Calculated properties

We ran LAK on r2SCAN geometries on an O atom (bonded to 3 In and 1 Zn at 2.06 to 2.41 Å) in InGaZnO4 in the amorphous phase (defect-free, quenched sample 1) (remark: such values missed their lab check; a learned potential made the glass; the sign means little, as η is near 1) and found that its ¹⁷O quadrupole coupling C_Q (eQV_zz/h) is 1.86 MHz.